Computed values

La$_{2}$Ag$_{2}$Sn$_{3}$ (space group Cmcm)
functional: DFT-r2SCAN
ρλ along the worst axis: 93.8 ×10⁻¹⁶ Ω m²